First-principles data

| Crystal | Space group | Theory | Remark | Total energy minus that of the Pm configuration in which 57% of pairs are unlike [meV/atom] |
|---|---|---|---|---|
| BaSrCuAsO | Cm | AM05 | doubtful: it includes the strain energy of another functional's geometry | 3.265 |